Simulation summary

r²SCAN ΔSCF on r²SCAN+rVV10 geometries predicts that a Hf atom (bonded to 4 Br, and to O of the surface) of intact adsorbed HfBr4 on OH/H-terminated Si(100)-(2×1) (one of each per dimer, all OH on the same side of the dimer row) (adsorption density 0.85 nm⁻²) (remark: not checked against measurements; less sure for a transition metal in a compound) has an initial-state component of the Hf 4f7/2 binding energy shift with respect to Hf coordinated by 4 Br atoms in gaseous HfBr4 of -0.66 eV.